Simulation summary

When substitutional vanadium on the W site in MoWO6 (space group P4mm) (substitution level 1/4) is calculated with LAK (remark: doubtful), the total spin moment ms of the cell is 0.111 Bohr magnetons and the largest local spin magnetic moment μ_spin is 0.014 Bohr magnetons.
We ran MGGAC on neutral interstitial H in SrCuO6I (space group P312) (27 atoms per supercell) and found that its total spin moment ms of the cell is 5.005 Bohr magnetons and its largest local spin magnetic moment μ_spin is 1.043 Bohr magnetons.